{"formula": "alpha-quartz SiO2", "sg": "P3221", "case": "S on O's site next to interstitial O, charge +1, spin 1/2, about C1 symmetry, nucleus: O with 2 Si at 1.59 to 1.63 Å, 2.93 Å from the atom with the most spin", "xc": "DFT-HSE06", "principal ¹⁷O hyperfine value (smallest in size) [MHz]": 0.44, "principal ¹⁷O hyperfine value (middle in size) [MHz]": 0.66, "principal ¹⁷O hyperfine value (largest in size) [MHz]": -6.89, "core-polarization part of the isotropic ¹⁷O hyperfine coupling [MHz]": 1.82}
{"formula": "ordered Hf0.5Zr0.5O2", "sg": "Pc", "case": "La atom occupying a Hf lattice site next to interstitial H (La_Hf–H_i), polar orthorhombic phase, Hf and Zr in alternate (001) planes, charge -1, spin 1/2, about C1 symmetry, nucleus: O with 1 Hf at 2.10 Å, 2 Zr at 2.12 to 2.20 Å and 1 La at 2.50 Å, 2.2 Å from the atom with the most spin", "xc": "DFT-HSE06", "remark": "this charge is never the stable one", "principal ¹⁷O hyperfine value (smallest in size) [MHz]": -1.17, "principal ¹⁷O hyperfine value (middle in size) [MHz]": -2.06, "principal ¹⁷O hyperfine value (largest in size) [MHz]": -18.0, "core-polarization part of the isotropic ¹⁷O hyperfine coupling [MHz]": 3.22}
{"formula": "hafnium dioxide", "sg": "Pca2_1", "case": "La atom occupying a Hf lattice site (La_Hf), charge +2, spin 3/2, about C1 symmetry, nucleus: O with 1 O at 2.08 Å, 2 Hf at 2.09 to 2.11 Å and 1 La at 2.31 Å, 5.19 Å from the atom with the most spin", "xc": "DFT-HSE06", "remark": "a lower, rearranged state exists; the ground state is unsure; the defect's images may have set the spin's place; the electron may be partly the host's own", "principal ¹⁷O hyperfine value (smallest in size) [MHz]": 9.12, "principal ¹⁷O hyperfine value (middle in size) [MHz]": 9.41, "principal ¹⁷O hyperfine value (largest in size) [MHz]": -77.3, "core-polarization part of the isotropic ¹⁷O hyperfine coupling [MHz]": 24.9}
{"formula": "α-aluminium oxide", "case": "Se atom occupying an O lattice site (Se_O), charge +1, spin 1/2, about C2 symmetry, nucleus: O with 4 Al at 1.87 to 2.01 Å, 2.68 Å from the atom with the most spin, mean of 2 alike", "xc": "DFT-HSE06", "remark": "this charge is never the stable one", "principal ¹⁷O hyperfine value (smallest in size) [MHz]": -3.91, "principal ¹⁷O hyperfine value (middle in size) [MHz]": -3.99, "principal ¹⁷O hyperfine value (largest in size) [MHz]": -26.2, "core-polarization part of the isotropic ¹⁷O hyperfine coupling [MHz]": 5.91}
{"formula": "monoclinic ZrO2", "sg": "P21/c", "case": "Ta on Zr's site next to Y on Zr's site, charge +1, spin 1/2, about C1 symmetry, nucleus: O with 1 Ta at 1.91 Å, 1 Zr at 2.22 Å and 1 Y at 2.23 Å, 2.86 Å from the atom with the most spin", "xc": "DFT-HSE06", "principal ¹⁷O hyperfine value (smallest in size) [MHz]": -0.39, "principal ¹⁷O hyperfine value (middle in size) [MHz]": -0.70, "principal ¹⁷O hyperfine value (largest in size) [MHz]": -14.4, "core-polarization part of the isotropic ¹⁷O hyperfine coupling [MHz]": 3.79}
{"formula": "rutile titania", "case": "Tc atom occupying a Ti lattice site (Tc_Ti), charge +1, spin 1, about C2 symmetry, nucleus: O with 1 Tc at 1.90 Å and 2 Ti at 2.03 to 2.07 Å, 1.9 Å from the atom with the most spin, mean of 2 alike", "xc": "DFT-HSE06", "principal ¹⁷O hyperfine value (smallest in size) [MHz]": 4.06, "principal ¹⁷O hyperfine value (middle in size) [MHz]": 10.4, "principal ¹⁷O hyperfine value (largest in size) [MHz]": -11.3, "core-polarization part of the isotropic ¹⁷O hyperfine coupling [MHz]": 1.17}
{"formula": "beta-Ga2O3", "sg": "C2/m", "case": "Fe on Ga's site next to Ge on Ga's site, charge 0, spin 2, on the Ga site with 4 O at a mean 1.84 Å and the Ga site with 6 O at a mean 2.00 Å, about C1 symmetry, nucleus: O with 1 Ge at 1.73 Å, 1 Ga at 1.97 Å and 1 Fe at 2.13 Å, 2.13 Å from the atom with the most spin", "xc": "DFT-HSE06", "principal ¹⁷O hyperfine value (smallest in size) [MHz]": -9.59, "principal ¹⁷O hyperfine value (middle in size) [MHz]": -10.7, "principal ¹⁷O hyperfine value (largest in size) [MHz]": -14.8, "core-polarization part of the isotropic ¹⁷O hyperfine coupling [MHz]": 0.85}